With optB88-vdW//r²SCAN+rVV10, we obtain for the reaction Hf(NMe2)4 → Hf(NMe2)3* + NMe2* (Hf(NMe2)4 = tetrakis(dimethylamido)hafnium) at a full inhibitor layer of 1,3-diisopropylimidazol-2-ylidene (bound by IiPr → IiPr*; 1.3 per nm²) on clean (111) surface of copper (in-plane cell area 1.48 nm²) (remark: not checked against measurements; an unconfirmed saddle; the inhibitors move aside, over an unknown barrier) a transition-state energy relative to the separated reactants of 1.71 eV and an activation energy E_a referenced to the adsorbed state of 2.85 eV.
With transition-state theory on optB88-vdW//r²SCAN+rVV10, we obtain for the reaction [CH3O3S]* + Ru(EtCp)2 → EtCp* + [CH3O3S]Ru(EtCp)* (Ru(EtCp)2 = bis(ethylcyclopentadienyl)ruthenium) at a full inhibitor layer of methanesulfonic acid (bound by MeSO3H → CH3SO3* + ½ H2; 5.6 per nm²), less one molecule per cell, on clean (100) surface of TiN (1.78 nm² slab cell, gas phase at 10 Pa) (remark: not checked against measurements; a lower path may exist; from a constrained structure, not a true saddle; with estimated vibrations) an Arrhenius activation energy of the surface reaction starting from the adsorbed state at 250 °C of 7.22 eV, a log10 of the first-order rate constant for reaction of the adsorbed species, in s⁻¹, at 250 °C of -56.1 and a log10 of the fraction of impinging molecules that react at 250 °C of -65.2.
With transition-state theory on HSE06-D3(BJ)//r²SCAN+rVV10, we obtain for bis(cyclopentadienyl)nickel adsorbed on amorphous Si3N4 film surface with NH2 and NH site densities of 4.3 and 4.3 nm⁻², respectively (1.16 nm² slab cell, gas phase at 10 Pa) (remark: not checked against measurements; one patch of a glass that a learned potential made; the slab has a lower form) a base-10 logarithm of the equilibrium fractional coverage of the intact adsorbate at 250 °C, without reactions of -5.8.
With RPBE//r²SCAN+rVV10, we obtain for the reaction C8H17S* → C8H17* + S* at a full inhibitor layer of 1-octanethiol (bound by OctSH → C8H17S* + ½ H2; 5.9 per nm²) on clean (110) surface of molybdenum (in-plane cell area 1.54 nm²) (remark: r2SCAN+rVV10 missed its lab check on layers' densities and losses; the products may lie far above their lowest places) a reaction energy to the adsorbed products of 0.54 eV.